At the r2SCAN level, Hf4AlC2S (space group No. 187) shows an EFG tensor eigenvalue Vzz for Al of -5.22 ×10²¹ V/m², an electric field gradient asymmetry η at the aluminum nucleus of 0.00, a magnitude of the Al quadrupole coupling constant of 18.5 MHz, an Al NQR frequency ν_NQR (highest line) of 5.55 MHz, an EFG tensor eigenvalue Vzz for C of 0.35 ×10²¹ V/m² and an electric field gradient asymmetry η at the carbon nucleus of 0.00.
According to r2SCAN, Nb3V4Fe2 (space group No. 2) has a niobium 4d occupation number per atom of 4.3, a barycentre of the filled part of the Nb 4d band referenced to the Fermi energy of -2.02 eV, a vanadium 3d occupation number per atom of 4.0, a barycentre of the filled part of the V 3d band referenced to the Fermi energy of -1.77 eV, an iron 3d occupation number per atom of 6.8 and a barycentre of the filled part of the Fe 3d band referenced to the Fermi energy of -2.48 eV.